When BaC₄Sr [P-1, no. 2] is calculated with r2SCANh+SOC (remark: doubtful: it includes the strain energy of another functional's geometry), the energy of mixing from BaC2 and SrC2 in the C2/c structure is 1.063 meV/atom.